Computed values

crystal	space group	system	method	result
WMo₃SSe₇	#6	neutral selenium-site vacancy (site 7 of 7), 24-atom cell	r²SCAN+rVV10	calculated widest gap near the Fermi level 0.391 eV; calculated gap between filled and empty levels 0.391 eV
ZrSn2SSe5	Cm	-	PET-OMAD-S+D3(BJ) (machine-learned potential)	shear modulus (Hill average) 23.86 GPa; Young's modulus (Hill average) 60.30 GPa; Poisson's ratio (Hill average) 0.264